Task: estimate the HSE06 result for Ru₂As₃N (Pm) (remark: doubtful: it includes the strain energy of another functional's geometry).
Answer: formation energy per atom -0.10 eV/atom

Q: What does rVV10+SOC give for SrGe2Te3 (P-3m1)?
A: The hole effective mass mh* harmonically averaged over directions is 0.232 m₀, the Hill shear modulus is 27.56 GPa, the polycrystalline Young's modulus (Hill) is 67.67 GPa, the C11 is 74.25 GPa and the C12 is 16.88 GPa.

Q: What does r²SCAN give for Mn₆Zn₇ intermetallic (R3̄m) (remark: not the ground state)?
A: The bulk modulus B is 92 GPa.

Task: estimate the MACE-MPA-0 (machine-learned potential) result for InBi2Te4 (Pbam) (remark: doubtful: it relaxed to a cell whose proportions differ from the given one's by over 8%).
Answer: V/N 36.3 Å³ per atom